DFT results

Compound	Space group	Case	experiment	Method	Remark	Specific surface energy [J/m²]
SC16 aluminum arsenide	-	(0 0 1) facet, 13.9 Å thin film	-	r2SCAN	-	0.65
orthorhombic titanium dioxide	Pnma	(0 0 1) facet, 9.0 Å thin film	TiO2 (rutile, P42/mnm): mean surface energy 2.2 J/m² (anhydrous surface)	Buckingham (force field)	-	0.74
tetragonal CaFeCoAs2	I-4m2	(1 0 0) facet, 5.8 Å thin film	-	MACE-MPA-0 (machine-learned potential)	doubtful: the cell's symmetry or starting geometry may have kept it from a lower structure	1.23
hexagonal Ni2SbTe2	P63/mmc	(11-20) facet, 3.9 Å thin film	-	PBEsol	doubtful: it includes the strain energy of another functional's geometry	0.75
rhombohedral Al2NP	R3m	(11-20) facet, 5.2 Å thin film	-	PBE	-	0.76
huebnerite manganese tungstate	-	(0 0 1) facet, 10.0 Å thin film	-	PBEsol	-	1.11
tetragonal Sc2S2Se	I-4m2	(1 0 0) facet, 5.7 Å thin film	-	LDA	-	0.65
orthorhombic PdNiGeSi	Pmm2	(1 1 0) facet, 9.3 Å thin film	-	MACE-MPA-0 (machine-learned potential)	-	0.71
tetragonal Fe2ZrSi2	I4/mmm	(1 0 0) facet, 3.8 Å thin film	-	PET-OMat-S (machine-learned potential)	-	2.21
tetragonal BaIn2SiGe	I4mm	(1 0 0) facet, 4.6 Å thin film	-	r2SCAN	doubtful: it includes the strain energy of another functional's geometry	0.45
rutile vanadium dioxide	P42/mnm	(0 0 1) facet, 5.7 Å thin film	-	PET-OMat-S (machine-learned potential)	-	1.23
antifluorite Rb2Se	Fm-3m	(110) surface, 11.5 Å film	-	PBE+D3	doubtful: it includes the strain energy of another functional's geometry	0.31